Calculated properties

formula	symmetry	case	method	result
trigonal O8 S2 Sc1 Tl1	P-3m1	-	HSE06 hybrid DFT	calculated smallest direct gap 6.253 eV
Co2AlSi2	P-3m1	-1% biaxial strain in the (0001) plane	WC	calculated band gap 0.00 eV
tetragonal Ag1 B1 Ge1 S4	I-4	-	r2SCAN meta-GGA	volume 20.0 Å³/atom
MnFeGe	Pmmn	at 8 GPa	r2SCAN meta-GGA	longest distance from Mn to its first shell of neighbours 3.122 Å; change in volume -5.241 %